At the harmonic transition-state theory on r²SCAN+rVV10//rev-vdW-DF2 level, the reaction SiH2I* → SiHI* + H* on Co/Si-terminated CoSi(100) (remark: the same calculation in rev-vdW-DF2 missed its lab check on barriers; the slab's lower magnetic state isn't used) shows a log10 of the forward rate constant in s⁻¹ (200 °C) of 10.6, a log10 of the forward rate constant in s⁻¹ (300 °C) of 11.1 and a log10 of the forward rate constant in s⁻¹ (400 °C) of 11.4.
At the harmonic transition-state theory on optB88-vdW//rev-vdW-DF2 level, *Al(N(CH3)2)2Cl → *Al(N(CH3)2)2 + *Cl on IrAl(110) (Al/Ir termination) (remark: the same calculation in rev-vdW-DF2 missed its lab check on barriers) shows a log10 of the forward rate constant in s⁻¹ (200 °C) of 5.5, a log10 of the forward rate constant in s⁻¹ (300 °C) of 6.9, a log10 of the forward rate constant in s⁻¹ (400 °C) of 7.8, a log10 of the backward rate constant in s⁻¹ (300 °C, per site at unit coverages) of 9.3 and a log10 of the reaction probability per collision from the gas (300 °C) of 0.0.